DFT results

Task: estimate the r2SCAN+rVV10 result for TiBi7Sb24S48 (Cm).
Answer: energy of formation -0.36 eV/atom

Q: What does r2SCAN give for YFe2B2 (I4/mmm)?
A: The energy of formation is -0.34 eV/atom.

Q: What does r2SCAN give for Zn2Ir2Ba (I4/mmm)?
A: The energy of formation is -0.26 eV/atom.

Task: estimate the r2SCAN result for Cu2SiTeSe2 (Imm2).
Answer: energy of formation -0.27 eV/atom